Calculated properties

Ni3GeP2 [Cmc21]; r²SCAN; occupied Ni d-band center -2.95 eV